{"formula": "Si(100)-(2×1), with one OH and one H on each dimer, and every OH on the same side of the row", "case": "recoil ejection of Si(OH) from the surface, single 8.674 eV recoil event, entire Si(OH) fragment knocked perpendicularly away from the surface, initially held by 3 Si–Si bonds with its Si atom 2.04 Å lower than the highest atom, lateral cell area 1.18 nm², 0 K", "xc": "r2SCAN molecular dynamics", "magnetic moment within the Si(OH)'s atomic spheres (at 101.46 fs) [μB]": 0.16, "magnetic moment within the Si(OH)'s atomic spheres (at 127.64 fs) [μB]": 0.20}
{"formula": "α-cristobalite SiO2(101) with 4.9 single silanols per nm²", "case": "recoil ejection of Si(OH) from the surface, Si(OH) with 3 Si-O bonds to the surface given 25.19 eV of translational energy straight out along the normal, its Si starting 1.59 Å under the highest atom, single run in a 1.63 nm² cell at 0 K", "xc": "r2SCAN molecular dynamics", "magnetic moment within the Si(OH)'s atomic spheres (at 5.23 fs) [μB]": 0.00, "magnetic moment within the Si(OH)'s atomic spheres (at 10.66 fs) [μB]": 0.00, "magnetic moment within the Si(OH)'s atomic spheres (at 17.54 fs) [μB]": 0.32, "magnetic moment within the Si(OH)'s atomic spheres (at 25.41 fs) [μB]": 0.38, "magnetic moment within the Si(OH)'s atomic spheres (at 34.8 fs) [μB]": 0.07, "magnetic moment within the Si(OH)'s atomic spheres (at 45.87 fs) [μB]": 0.01}